Q: What does r2SCAN give for Sc4Pd5Ag (P4/mmm)?
A: The a is 3.320 angstrom, the c is 15.82 angstrom, the mass per unit volume is 7.808 g/cc, the mean distance to the closest neighbouring atom is 2.809 angstrom and the shortest interatomic contact is 2.747 angstrom.

Task: estimate the r2SCAN result for VMnRuZn (F-43m, #216) (remark: doubtful).
Answer: a 5.976 angstrom

Task: estimate the r2SCAN result for Zr2Pd2InSb (I-42d, #122).
Answer: a 6.352 angstrom and c 12.75 angstrom

Q: What does r2SCAN give for Y3C (Immm)?
A: The a is 3.614 angstrom, the lattice parameter b is 5.017 angstrom, the c is 11.42 angstrom, the mass per unit volume is 4.472 g/cc, the mean distance to the closest neighbouring atom is 2.482 angstrom and the average distance from Y to its 2 nearest neighbors is 2.485 angstrom.

Task: estimate the PBEsol result for Al incorporated on the Zn sublattice (AlZn) (site 1 of 2) in CrZn6 (I4/mmm, #139) (1 out of 24).
Answer: a 5.227 angstrom, c 7.462 angstrom, average distance from the dopant site to its 10 nearest neighbors 2.636 angstrom and change in average atomic volume -0.204 %

Task: estimate the r2SCAN+D3(BJ) result for 1T-NbSe2 (P-3m1).
Answer: a 3.483 angstrom and c 6.244 angstrom
In experiments on it, a = 3.53, c = 6.29 Å (1T).

Q: What does r2SCAN give for Au5Ag6Ga (C2/m)?
A: The a is 9.703 angstrom, the lattice parameter b is 8.758 angstrom and the c is 4.952 angstrom.

Q: What does HSE06 give for Hf incorporated on the vanadium sublattice (Hf_V) in Ca3V2O8 (C2/m, #12) (1 out of 8)?
A: The a is 10.33 angstrom, the lattice parameter b is 5.561 angstrom, the c is 6.651 angstrom, the average distance from the dopant site to its 4 nearest neighbors is 1.949 angstrom and the change in average atomic volume is 4.498 %.

Q: What does r2SCAN give for SrPdNiGa5 (Imm2, #44)?
A: The a is 4.054 angstrom, the lattice parameter b is 7.138 angstrom, the c is 9.945 angstrom, the mass per unit volume is 6.939 g/cc, the mean distance to the closest neighbouring atom is 2.507 angstrom and the shortest interatomic contact is 2.263 angstrom.

Task: estimate the PBEsol result for Sb incorporated on the Co sublattice (SbCo) in B20 CoSi (12.5% Sb doping).
Answer: a 4.540 angstrom, average distance from the dopant site to its 13 nearest neighbors 2.673 angstrom and change in average atomic volume 10.90 %

Q: What does r2SCAN+rVV10 give for HfSnPt2Se8 (P-1, #2)?
A: The a is 3.743 angstrom, the lattice parameter b is 6.566 angstrom and the c is 12.05 angstrom.

Task: estimate the HSE06 result for MgCd3Zn4O8 (Pm, #6).
Answer: a 5.891 angstrom, lattice parameter b 3.372 angstrom and c 10.83 angstrom

Q: What does r2SCAN give for Ga incorporated on the vanadium sublattice (Ga_V) in VPt3 (Pm-3m, #221) (1 out of 8)?
A: The a is 3.902 angstrom, the average distance from the dopant site to its 12 nearest neighbors is 2.781 angstrom and the change in average atomic volume is 0.038 %.

Q: What does PBEsol give for Sb substituting for Pt (6-fold site) in Pt3Se4 (I41/amd) (1 in 12)?
A: The a is 7.457 angstrom, the c is 10.56 angstrom, the average distance from the dopant site to its 6 nearest neighbors is 2.702 angstrom and the change in average atomic volume is 2.396 %.

Task: estimate the r2SCAN result for SrIrGaO6 (P312).
Answer: a 5.145 angstrom, c 5.356 angstrom, mass per unit volume 6.025 g/cc, mean distance to the closest neighbouring atom 1.973 angstrom and shortest interatomic contact 1.894 angstrom

Task: estimate the PBEsol result for LaAl2Si2 (Fmmm).
Answer: a 5.799 angstrom, lattice parameter b 5.825 angstrom, c 11.14 angstrom, mass per unit volume 4.396 g/cc, mean distance to the closest neighbouring atom 2.665 angstrom and average distance from Si to its 5 nearest neighbors 2.551 angstrom

Task: estimate the r2SCAN result for Sr incorporated on the Ca sublattice (SrCa) (site 3 of 3) in wollastonite-type CaGeO3 (1 out of 6).
Answer: a 7.315 angstrom, lattice parameter b 7.587 angstrom, c 8.143 angstrom, average distance from the dopant site to its 6 nearest neighbors 2.536 angstrom and change in average atomic volume 1.003 %

Q: What does r2SCAN give for Ge substituting for Bi in Ca4BiTe2I (I4/mmm) (1 in 4)?
A: The a is 6.390 angstrom, the c is 13.00 angstrom, the average distance from the dopant site to its 6 nearest neighbors is 3.059 angstrom and the change in average atomic volume is -1.179 %.

Task: estimate the r2SCAN result for CdHgZn4S6 (P3m1).
Answer: a 3.908 angstrom and c 19.52 angstrom

Task: estimate the r2SCAN result for In incorporated on the Ge sublattice (In_Ge) in VCo6Ge (P4/mmm, #123) (1 out of 4) (remark: doubtful).
Answer: a 3.566 angstrom, c 7.334 angstrom, average distance from the dopant site to its 12 nearest neighbors 2.629 angstrom and change in average atomic volume 2.313 %

Task: estimate the r2SCAN result for Cl incorporated on the Se sublattice (ClSe) (next to 2 Cd and 2 Hg) in Cd2HgSe2Te (Cm, #8) (1 out of 12).
Answer: a 14.68 angstrom, lattice parameter b 4.517 angstrom, c 6.302 angstrom, average distance from the dopant site to its 4 nearest neighbors 2.986 angstrom and change in average atomic volume 1.604 %

Task: estimate the PBEsol result for Ge incorporated on the Ga sublattice (GeGa) (next to 5 Ga) in CePdGa6 (P4/mmm, #123) (1 out of 24).
Answer: a 4.336 angstrom, c 7.800 angstrom, average distance from the dopant site to its 5 nearest neighbors 2.552 angstrom and change in average atomic volume 0.359 %

Q: What does r2SCAN give for Pt incorporated on the Nb sublattice (PtNb) (12-fold site) in Nb5Se4 (I4/m, #87) (10% Pt doping)?
A: The a is 10.05 angstrom, the c is 3.353 angstrom, the average distance from the dopant site to its 12 nearest neighbors is 2.888 angstrom and the change in average atomic volume is -0.785 %.

Q: What does r2SCAN give for Hf2InC (R3m)?
A: The a is 3.305 angstrom and the c is 22.33 angstrom.

Q: What does HSE06 give for MgCd2O3 (Cc)?
A: The a is 5.976 angstrom, the lattice parameter b is 10.44 angstrom, the c is 5.941 angstrom, the mass per unit volume is 5.621 g/cc, the mean distance to the closest neighbouring atom is 2.046 angstrom and the conventional unit-cell parameter β is 108.7 deg.

Task: estimate the r2SCAN result for Rh substituting for Ge in pyrite-type GeN2 (Pa-3) (1 in 16).
Answer: a 4.689 angstrom, average distance from the dopant site to its 6 nearest neighbors 2.044 angstrom and change in average atomic volume 0.706 %

Task: estimate the r2SCAN result for MgCdZn2Se4 (Cm, #8).
Answer: a 13.70 angstrom, lattice parameter b 4.123 angstrom and c 7.199 angstrom

Q: What does r2SCAN give for Ba incorporated on the Ca sublattice (BaCa) in CaCu3S3 (R-3, #148) (1 out of 8)?
A: The a is 6.618 angstrom, the c is 20.20 angstrom, the average distance from the dopant site to its 6 nearest neighbors is 3.002 angstrom and the change in average atomic volume is 2.042 %.

Q: What does r2SCAN give for La incorporated on the Ti sublattice (LaTi) in C15 TiCr2 (1 out of 8)?
A: The a is 6.897 angstrom, the average distance from the dopant site to its 16 nearest neighbors is 2.960 angstrom and the change in average atomic volume is 3.284 %.

Q: What does r2SCAN give for Y4InSnC2 (P-6m2, #187)?
A: The a is 3.625 angstrom and the c is 16.01 angstrom.

Task: estimate the r2SCAN result for Cu substituting for Fe (site 2 of 2) in MnFe4Ni15 (P4/mmm) (12.5% Cu).
Answer: a 3.522 angstrom, c 17.56 angstrom, average distance from the dopant site to its 12 nearest neighbors 2.488 angstrom and change in average atomic volume -0.141 %

Q: What does r2SCAN give for Nb incorporated on the Ti sublattice (NbTi) (site 2 of 2) in TiTaRu2 (Cmmm, #65) (1 out of 6)?
A: The a is 6.414 angstrom, the lattice parameter b is 18.44 angstrom, the c is 3.077 angstrom, the average distance from the dopant site to its 8 nearest neighbors is 2.670 angstrom and the change in average atomic volume is 0.761 %.